| Crystal | Space group | System | Functional | Remark | Result |
|---|---|---|---|---|---|
| CH<sub>2</sub>CH(O)CCH* → CHCCH(CH)O* + H* on Rh(100) | - | - | optB88-vdW//rev-vdW-DF2 | the same calculation in rev-vdW-DF2 missed its lab check | activation energy from the adsorbed reactant 0.56 eV |
| 4H-SiC | P63mc | C on Si's site next to vanadium (V, which isn't a vacancy) on Si's site, 4H polytype, charge 0, spin 1/2, on the quasi-cubic site of Si and the quasi-cubic site of Si, about C1 symmetry, nucleus: C with 4 C at 1.62 to 1.67 Å, part of the defect, 3.07 Å from the atom with the most spin | DD-PBE0 on HSE06 geometries | - | ¹³C Fermi contact term a 26.3 MHz; b(¹³C) (where A∥ = a + 2b) 1.76 MHz; spin-up minus spin-down electron count in the atom's Voronoi cell 0.015 electrons |
| an O dangling bond (backed by one Si) with added F near the interface of SiO2 on Si0.75Ge0.25(001) strained to Si | - | 5.4 Å into the amorphous SiO2 from interface 1 | r2SCAN | one site in one model; the site was built around H, so may be tight; a lower structure may be missing; the passivant doesn't stay bonded at the defect; the defect moves or rebonds away from this site; not checked against measurements | E<sub>pass</sub> (vs. F<sub>2</sub> molecules, E<sub>F</sub> at Si<sub>0.75</sub>Ge<sub>0.25</sub> midgap, exothermic if negative) -1.76 eV; passivation reaction energy (negative if exothermic) from HF, releasing 1/2 H<sub>2</sub>, Fermi level at mid-gap of Si<sub>0.75</sub>Ge<sub>0.25</sub> 1.06 eV |
| a-InZnO (In:Zn = 2:1) | - | In atom (bonded to 5 O; 2.51 Å from the defect) at an O vacancy (charge +2; the missing O was bonded to 3 In and 1 Zn; nearest metals Zn at 2.1 Å, In at 2.4 Å, In at 2.5 Å, In at 3.0 Å and Zn at 3.7 Å) | r2SCAN | such values missed their lab check, which had only other elements; a learned potential made the glass; includes a lasting rearrangement of the glass | C_Q (e²qQ/h) of ¹¹⁵In -388 MHz; EFG asymmetry parameter η 0.58 |
| ZrCl<sub>4</sub> on fluorinated α-Al<sub>2</sub>O<sub>3</sub>(0001), terminal F density 5.1 nm⁻², bridging F density 5.1 nm⁻² | - | adsorbed without dissociation, 0.73/nm² | rev-vdW-DF2//r2SCAN+rVV10 | not checked against measurements | adsorption energy (negative if bound) -0.93 eV |
| Ge(100)-(2×1):Cl (one Cl per dimer atom) with 3.1 O per nm² adsorbed | - | surface unit cell of 1.28 nm² | RPBE//r2SCAN+rVV10 | a rebuilt layer, which a real surface needn't reach; r2SCAN+rVV10 missed its lab check on level shifts | change in vacuum level on surface modification, aligned to the potential in the slab interior 0.09 eV |
| isolated V atom on substrate-free 1H-MoS<sub>2</sub> single layer with two side-by-side through-thickness S divacancies | - | - | RPBE on r2SCAN+rVV10 geometries | the same calculation in r2SCAN+rVV10 missed its lab check; at its deepest site the atom has taken the place of one S, which it pushed off | adsorption energy at the most stable site, relative to the isolated atom (positive = bound) 4.36 eV; relative energy of the deepest site (zero: adatom on pristine sheet) -2.35 eV |
| defect complex of an oxygen vacancy and an added nitrogen atom near the a-SiO<sub>2</sub>/a-InGaZnO<sub>4</sub> heterointerface (model 2) | - | depth in a-InGaZnO<sub>4</sub> = 0.5 Å, relative to interface 2 | HSE06 | one site in one model; includes a wider rearrangement of the stack; this method missed its lab check | E<sub>t</sub> − E<sub>v</sub> (+4/+2), a-InGaZnO<sub>4</sub> 1.01 eV |